Computed values

DFT-PBEsol predicts that Zr5Cu3 (space group P4/mmm) (+1.5% biaxial strain in the (001) plane, other dimensions held) has a reflectance R at λ = 589 nm of 57.70 %, an index of refraction at 589 nm of 3.137, an extinction coefficient κ (λ = 589 nm) of 3.542, an index of refraction at 193 nm of 1.256 and an extinction coefficient κ (λ = 193 nm) of 2.041. OFR2 predicts that NiP$_{3}$Sn$_{2}$ (space group #8) has a reflectance R at λ = 589 nm of 44.38 %, an index of refraction at 589 nm of 3.499, an extinction coefficient κ (λ = 589 nm) of 2.219, an index of refraction at 193 nm of 1.205 and an extinction coefficient κ (λ = 193 nm) of 2.271. MVS predicts that ordered W$_{0.5}$Mo$_{0.5}$Pd$_{2}$ (space group #123) ([001], [110] shear strain component = +3%) has a reflectance R at λ = 589 nm of 64.03 %, an index of refraction at 589 nm of 2.358, an extinction coefficient κ (λ = 589 nm) of 3.866, an index of refraction at 193 nm of 0.977 and an extinction coefficient κ (λ = 193 nm) of 2.412. DFT (LDA) gives HgTe (space group P63/mmc) a reflectance R at λ = 589 nm of 42.27 %, an index of refraction at 589 nm of 4.086, an extinction coefficient κ (λ = 589 nm) of 1.563, an index of refraction at 193 nm of 1.211 and an extinction coefficient κ (λ = 193 nm) of 1.659. As measured, HgTe (F-43m) has a refractive index of 3.7. DFT-r2SCAN gives Mn$_{3}$NbTi$_{2}$ (space group #123) ([001] axis strained uniaxially by -2.25%) a reflectance R at λ = 589 nm of 57.02 %, an index of refraction at 193 nm of 0.745 and an extinction coefficient κ (λ = 193 nm) of 2.699. DFT-PBEsol gives Cd2WNbN4 (space group P-6m2) (at 5 GPa) a reflectance R at λ = 589 nm of 34.41 %, an index of refraction at 589 nm of 3.418, an extinction coefficient κ (λ = 589 nm) of 1.151, an index of refraction at 193 nm of 2.460 and an extinction coefficient κ (λ = 193 nm) of 2.487. r²SCAN-L gives Mg$_{2}$O$_{3}$Sn (space group #10) a reflectance R at λ = 589 nm of 22.53 %, an index of refraction at 589 nm of 2.672, an extinction coefficient κ (λ = 589 nm) of 0.560, an index of refraction at 193 nm of 1.871 and an extinction coefficient κ (λ = 193 nm) of 1.231. DFT-r2SCAN predicts that B$_{3}$InNP$_{3}$ (space group #6) (pressure: 6 GPa) has a reflectance R at λ = 589 nm of 33.77 %, an index of refraction at 193 nm of 1.658 and an extinction coefficient κ (λ = 193 nm) of 2.143. DFT-r2SCAN gives AsGaIn$_{2}$P$_{2}$ (space group #71) (pressure: 5 GPa) a reflectance R at λ = 589 nm of 46.57 %, an index of refraction at 589 nm of 4.700, an index of refraction at 193 nm of 1.032 and an extinction coefficient κ (λ = 193 nm) of 1.967. DFT-PBEsol predicts that CeGaO3 (space group Pm-3m) has a reflectance R at λ = 589 nm of 17.33 %, an index of refraction at 589 nm of 2.426, an extinction coefficient κ (λ = 589 nm) of 0.012, an index of refraction at 193 nm of 2.791 and an extinction coefficient κ (λ = 193 nm) of 0.988. SG4 predicts that Ga$_{3}$NbSc$_{4}$ (space group #139) has a reflectance R at λ = 589 nm of 54.42 %, an index of refraction at 589 nm of 3.336, an extinction coefficient κ (λ = 589 nm) of 3.236, an index of refraction at 193 nm of 1.140 and an extinction coefficient κ (λ = 193 nm) of 2.275. DFT (LDA) gives CuAu-type IrNb ([001] axis strained uniaxially by +1%) a reflectance R at λ = 589 nm of 60.16 %, an index of refraction at 589 nm of 4.633, an extinction coefficient κ (λ = 589 nm) of 3.846, an index of refraction at 193 nm of 1.167 and an extinction coefficient κ (λ = 193 nm) of 2.650. DFT-PBEsol gives C$_{3}$Hf$_{5}$SiTa (space group #156) a reflectance R at λ = 589 nm of 54.70 %, an index of refraction at 589 nm of 3.202 and an index of refraction at 193 nm of 1.583. DFT-PBEsol gives PtTa (space group #221) a reflectance R at λ = 589 nm of 82.14 %, an index of refraction at 589 nm of 0.663 and an extinction coefficient κ (λ = 589 nm) of 3.475. DFT-r2SCAN gives CCr$_{2}$ (space group #140) (lattice fixed to that of Cr$_{2}$B) a reflectance R at λ = 589 nm of 64.41 %, an index of refraction at 589 nm of 3.189, an extinction coefficient κ (λ = 589 nm) of 4.277, an index of refraction at 193 nm of 2.159 and an extinction coefficient κ (λ = 193 nm) of 3.053. DFT-PBEsol gives Ge$_{4}$NbTi$_{2}$Zr$_{3}$ (space group #38) ((100) biaxial strain, ε = -0.8%) a reflectance R at λ = 589 nm of 50.83 %, an index of refraction at 589 nm of 3.500, an extinction coefficient κ (λ = 589 nm) of 2.867, an index of refraction at 193 nm of 2.107 and an extinction coefficient κ (λ = 193 nm) of 2.794. r²SCAN+rVV10 gives plattnerite (O$_{2}$Pb) ((001) biaxial strain, ε = +3%) a reflectance R at λ = 589 nm of 20.78 %, an index of refraction at 589 nm of 2.455, an extinction coefficient κ (λ = 589 nm) of 0.678, an index of refraction at 193 nm of 1.648 and an extinction coefficient κ (λ = 193 nm) of 0.809. In the lab, unstrained O2Pb (plattnerite, P42/mnm) shows a refractive index of 2.229 (at 589 nm, single value). DFT-r2SCAN gives MgRh$_{2}$Ti$_{2}$Zn (space group #12) a reflectance R at λ = 589 nm of 51.95 %, an index of refraction at 589 nm of 3.323, an extinction coefficient κ (λ = 589 nm) of 2.996, an index of refraction at 193 nm of 1.123 and an extinction coefficient κ (λ = 193 nm) of 2.041. rSCAN predicts that Br$_{3}$Cl$_{4}$Cs$_{4}$ISr$_{2}$ (space group #38) (remark: doubtful) has a reflectance R at λ = 589 nm of 6.636 %, an index of refraction at 589 nm of 1.694, an extinction coefficient κ (λ = 589 nm) of 0.000 and an extinction coefficient κ (λ = 193 nm) of 0.590. MVS gives 4H-Ge (space group #194) ([11-20], [1-100] shear strain component = +4.5%) (remark: doubtful: the k-mesh, or the interpolation on it, may be too coarse) a reflectance R at λ = 589 nm of 38.14 % and an index of refraction at 589 nm of 4.219. In the lab, unstrained Ge (Fd-3m) shows a refractive index of 4.2 (at 2100 nm). BEEF-vdW predicts that YPd5Te (space group P4/mmm) has a reflectance R at λ = 589 nm of 54.27 %, an index of refraction at 589 nm of 2.831, an extinction coefficient κ (λ = 589 nm) of 3.176, an index of refraction at 193 nm of 1.125 and an extinction coefficient κ (λ = 193 nm) of 1.896. rSCAN gives Cr$_{3}$V$_{5}$ (space group #123) ([110] axis strained uniaxially by +2%) a reflectance R at λ = 589 nm of 58.17 %, an index of refraction at 589 nm of 3.895, an extinction coefficient κ (λ = 589 nm) of 3.645, an index of refraction at 193 nm of 0.589 and an extinction coefficient κ (λ = 193 nm) of 2.385. AK13 predicts that ZnGaNO (space group Pca21) (remark: doubtful) has a reflectance R at λ = 589 nm of 13.69 % and an extinction coefficient κ (λ = 589 nm) of 0.002. DFT-PBEsol predicts that CdGaMgTi (space group #47) (ε$_{biax}$ = -1.5% in the (010) plane, all other strains zero) has a reflectance R at λ = 589 nm of 48.67 %, an index of refraction at 589 nm of 3.212, an extinction coefficient κ (λ = 589 nm) of 2.700, an index of refraction at 193 nm of 0.653 and an extinction coefficient κ (λ = 193 nm) of 2.516. DFT-PBEsol predicts that Ag$_{2}$F$_{8}$Mg (space group #97) (remark: doubtful: two programs disagree under PBEsol) has a reflectance R at λ = 589 nm of 15.06 % and an extinction coefficient κ (λ = 589 nm) of 0.450. DFT-r2SCAN predicts that Hf2Ru (space group I4/mmm) (on the lattice of Nb2Ru) has a reflectance R at λ = 589 nm of 46.08 %, an index of refraction at 589 nm of 3.496, an extinction coefficient κ (λ = 589 nm) of 2.392, an index of refraction at 193 nm of 1.697 and an extinction coefficient κ (λ = 193 nm) of 2.367. r²SCAN+D3(BJ) predicts that S$_{2}$V (space group #187) (lattice fixed to that of MoS$_{2}$) has a reflectance R at λ = 589 nm of 40.22 %, an index of refraction at 589 nm of 3.784, an extinction coefficient κ (λ = 589 nm) of 1.559, an index of refraction at 193 nm of 1.188 and an extinction coefficient κ (λ = 193 nm) of 1.843. DFT-PBEsol predicts that Al$_{4}$CuNi (space group #156) has a reflectance R at λ = 589 nm of 74.52 %, an index of refraction at 589 nm of 2.337, an extinction coefficient κ (λ = 589 nm) of 5.055, an index of refraction at 193 nm of 0.583 and an extinction coefficient κ (λ = 193 nm) of 2.196. DFT-PBEsol gives C$_{2}$CdGaNb$_{4}$ (space group #187) (lattice fixed to that of Nb$_{4}$InGaC$_{2}$) a reflectance R at λ = 589 nm of 43.31 %, an index of refraction at 589 nm of 3.351, an extinction coefficient κ (λ = 589 nm) of 2.171, an index of refraction at 193 nm of 1.941 and an extinction coefficient κ (λ = 193 nm) of 2.420. DFT-PBEsol gives MoSi$_{2}$Ti$_{5}$ (space group #115) a reflectance R at λ = 589 nm of 55.89 %, an index of refraction at 589 nm of 2.811, an extinction coefficient κ (λ = 589 nm) of 3.312, an index of refraction at 193 nm of 1.794 and an extinction coefficient κ (λ = 193 nm) of 2.193. DFT-r2SCAN gives Br$_{3}$Cd$_{3}$Sb (space group #221) a reflectance R at λ = 589 nm of 26.60 %, an index of refraction at 589 nm of 2.868, an extinction coefficient κ (λ = 589 nm) of 0.818, an index of refraction at 193 nm of 1.468 and an extinction coefficient κ (λ = 193 nm) of 1.145. DFT-r2SCAN gives InLaNi$_{4}$ (space group #65) a reflectance R at λ = 589 nm of 63.55 %, an index of refraction at 589 nm of 2.296, an extinction coefficient κ (λ = 589 nm) of 3.786, an index of refraction at 193 nm of 1.133 and an extinction coefficient κ (λ = 193 nm) of 1.596.